Calculated properties

Within GAM, Au at the Cu position in Cu1 Ga1 N2 Ti4 in No. 187 (1 in every 4 substituted) is found to have an electronic DOS in a window of about ±0.4 eV centered on the Fermi energy of 0.552 states/eV per atom.
Within TM, Cd substituting for Mn (next to 4 Nb and 4 Ti) in Ti3NbMn4 in Pmmm (12.5% Cd) is found to have an electronic DOS in a window of about ±0.4 eV centered on the Fermi energy of 0.860 states/eV per atom, a spin polarisation of the electronic states near the Fermi level of -22.30 % and a largest on-site spin moment of 0.478 μ_B.
Ta4Nb2TiC7 in Cm was studied in DFT-r2SCAN, where its electronic DOS in a window of about ±0.4 eV centered on the Fermi energy equals 0.334 states/eV per atom.
AgBF5 in P4/n was studied in DFT (LDA), where its electronic DOS in a window of about ±0.4 eV centered on the Fermi energy equals 0.144 states/eV per atom.
Within r²SCAN+SOC, LaPt4CuGa2 in R-3m is found to have an electronic DOS in a window of about ±0.4 eV centered on the Fermi energy of 0.402 states/eV per atom.
Within DFT-r2SCAN, Ni substituting for Ge in Fe3Ge in Fm-3m (1 in 8) is found to have an electronic DOS in a window of about ±0.4 eV centered on the Fermi energy of 0.804 states/eV per atom, a spin polarisation of the electronic states near the Fermi level of -54.95 %, a cell spin magnetic moment of 60.5 μ_B and a largest on-site spin moment of 2.740 μ_B.
Within DFT-HSE06, In substituting for Si (4-fold site) in SnSi3CGe3 in Amm2 (1 in 12) is found to have an electronic DOS in a window of about ±0.4 eV centered on the Fermi energy of 0.191 states/eV per atom.
Within OFR2, Ga5 La1 Pd1 in No. 123 is found to have an electronic DOS in a window of about ±0.4 eV centered on the Fermi energy of 0.415 states/eV per atom.
Within DFT-r2SCAN, Zn at the Pd position (site 1 of 7) in Au3 Pd13 in No. 38 (1 in every 26 substituted) is found to have an electronic DOS in a window of about ±0.4 eV centered on the Fermi energy of 1.316 states/eV per atom.
Within DFT-r2SCAN, Pt substituting for Co (site 3 of 4) in Ta2Nb2RuCo7 in C2/m (1 in 21) is found to have an electronic DOS in a window of about ±0.4 eV centered on the Fermi energy of 1.359 states/eV per atom.
Cd substituting for Rh in WRh3 in P63/mmc (1 in 18) was studied in DFT-HSE06, where its electronic DOS in a window of about ±0.4 eV centered on the Fermi energy equals 0.477 states/eV per atom.
Br1 Co1 O2 Sr1 in No. 63 was studied in DFT-r2SCAN, where its electronic DOS in a window of about ±0.4 eV centered on the Fermi energy equals 0.100 states/eV per atom, its spin polarisation of the electronic states near the Fermi level equals -99.98 % and its largest on-site spin moment equals 1.717 μ_B.
In at the Zn position (next to 12 Zn) in Pd1 Zn7 in No. 225 (1 in every 28 substituted) was studied in DFT-PBEsol, where its electronic DOS in a window of about ±0.4 eV centered on the Fermi energy equals 0.287 states/eV per atom.
Within GAM, a neutral Co vacancy (site 5 of 5) in IrCo14Ni in P4/mmm (32-atom cell) is found to have an electronic DOS in a window of about ±0.4 eV centered on the Fermi energy of 1.105 states/eV per atom, a spin polarisation of the electronic states near the Fermi level of -73.90 %, a cell spin magnetic moment of 51.05 μ_B and a largest on-site spin moment of 1.857 μ_B.
Within DFT-HSE06, Co5 Ru1 in No. 164 is found to have an electronic DOS in a window of about ±0.4 eV centered on the Fermi energy of 0.290 states/eV per atom, a spin polarisation of the electronic states near the Fermi level of 15.93 % and a largest on-site spin moment of 2.279 μ_B.
SrAg2Al2 in P4/nmm was studied in DFT-PBEsol, where its electronic DOS in a window of about ±0.4 eV centered on the Fermi energy equals 0.529 states/eV per atom.
Within DFT-r2SCAN, As at the Cu position in L12 PdCu3 in No. 221 (doped with 3.7% arsenic) is found to have an electronic DOS in a window of about ±0.4 eV centered on the Fermi energy of 0.303 states/eV per atom.
Cu5 Ga2 Mg1 in No. 123 was studied in r²SCAN+D3(BJ), where its electronic DOS in a window of about ±0.4 eV centered on the Fermi energy equals 0.245 states/eV per atom.
Neutral interstitial Ag in Ag4 Ge2 Sc3 in No. 157 (27-site supercell) was studied in r²SCAN+rVV10, where its electronic DOS in a window of about ±0.4 eV centered on the Fermi energy equals 0.383 states/eV per atom.
Within SCAN+rVV10, P3 S1 Sc8 Te3 in No. 166 is found to have an electronic DOS in a window of about ±0.4 eV centered on the Fermi energy of 0.484 states/eV per atom.
Within DFT-r2SCAN, As substituting for Sn in Ti5Sn3 in P63/mcm (16.7% As) is found to have an electronic DOS in a window of about ±0.4 eV centered on the Fermi energy of 0.814 states/eV per atom.
Within DFT-PBEsol, Ag at the Ru position (site 2 of 3) in Co6 Cu5 Ru3 in No. 156 (doped with 11.1% silver) is found to have an electronic DOS in a window of about ±0.4 eV centered on the Fermi energy of 0.940 states/eV per atom, a spin polarisation of the electronic states near the Fermi level of -23.17 % and a largest on-site spin moment of 1.636 μ_B.
Ca2Pd9Sb4 in P-3m1 was studied in DFT-HSE06, where its electronic DOS in a window of about ±0.4 eV centered on the Fermi energy equals 0.358 states/eV per atom.
Within rev-vdW-DF2, Zn at the Al position in Al4 Ir3 Rh1 in No. 139 (1 in every 16 substituted) is found to have an electronic DOS in a window of about ±0.4 eV centered on the Fermi energy of 0.240 states/eV per atom.